We ran r²SCAN+rVV10 on Ge0.23Sb0.42Te0.35 glass (remark: a learned potential made the glass) and found that its material density is 5.83 g/cm3.
We ran r²SCAN+rVV10 on amorphous Si50Bi39Hf11 oxide (remark: a learned potential made the glass) and found that its material density is 5.85 g/cm3.
When Ga0.67In0.18Zn0.09Al0.06O1.455 glass is calculated with r²SCAN+rVV10 (remark: a learned potential made the glass), the material density is 5.46 g/cm3.
We ran r²SCAN+rVV10 on amorphous Si60La40 oxide (remark: a learned potential made the glass) and found that its material density is 4.252 g/cm3, its Young's modulus of elasticity is 69.821 GPa, its ⟨CN_cation⟩ is 5.348, its bond length averaged over all bonds is 2.123 Å and its E_form is -3.320 eV per atom.
When glassy Co0.59Ga0.17B0.24 is calculated with r²SCAN (remark: a learned potential made the glass), the material density is 8.044 g/cm3, the average number of nearest neighbors per atom is 11.81, the bond length averaged over all bonds is 2.415 Å and the E_form is -0.020 eV per atom.
We ran r²SCAN+rVV10 on Sb0.32Te0.68 glass (remark: a learned potential made the glass) and found that its material density is 5.89 g/cm3.
We ran r²SCAN+rVV10 on Sb0.57Te0.28Se0.15 glass (remark: a learned potential made the glass) and found that its material density is 5.86 g/cm3.
We ran r²SCAN+rVV10 on amorphous Ge47Sb17Se21Te15 (remark: a learned potential made the glass) and found that its material density is 5.314 g/cm3, its Young's modulus of elasticity is 35.885 GPa, its average number of nearest neighbors per atom is 3.160, its bond length averaged over all bonds is 2.596 Å and its E_form is 0.018 eV per atom.